Computed values

Crystal & Space group & System & Method & Remark & Result \\
\hline
CrAuF6 & R-3 & neutral Au vacancy, 32-atom cell & DFT-PBEsol & - & net spin magnetisation per cell 3 μB; maximum site-projected spin moment 1.644 μB \\
ZrSb & Cmcm, orthorhombic & neutral Sb vacancy (9-fold site), 36-atom supercell & HSEsol & - & electronic density of states near the Fermi level (within about 0.4 eV) 0.462 states/eV per atom \\
1T-HfTe2 & P-3m1 & Ga substituting for Hf, 1 in 9 & DFT-r2SCAN & - & electronic density of states near the Fermi level (within about 0.4 eV) 0.238 states/eV per atom \\
SrNiSi & P4/nmm, tetragonal & - & DFT-r2SCAN & - & lattice parameter a 3.993 angstrom; lattice parameter c 8.881 angstrom \\
BaAg3Sn & I4mm, tetragonal & - & DFT-HSE06 & doubtful: it includes the strain energy of another functional's geometry & E_f -0.29 eV/atom \\
LiYbPb & - & (11-20) film, around 10 angstroms thick, outermost lithium swapped out for gold & HISS & doubtful: this k-mesh is coarse for a metal & E_vac − E_F 4.04 eV \\
Sr3Ag11 & C2/m & Y substituting for Sr (16-fold site), 1 in 6 & DFT-r2SCAN & - & electronic density of states near the Fermi level (within about 0.4 eV) 0.353 states/eV per atom \\
Y6In2O & Fm-3m, cubic & - & MN15-L & - & electronic density of states near the Fermi level (within about 0.4 eV) 0.871 states/eV per atom \\